* the reaction AlH3(N(CH3)3)* → AlH2(N(CH3)3)* + H* on Al-terminated θ-CuAl2(001) precovered with 1.1 dmap per nm², 1.83 nm² cell, dmap: 1-dimethylamino-2-propoxide: rev-vdW-DF2 (remark: this method missed its lab check on clean surfaces' barriers; the surface itself rearranges; the clean surface's cell may differ in width) energy of the transition state less that on the clean surface, both relative to the gas 0.04 eV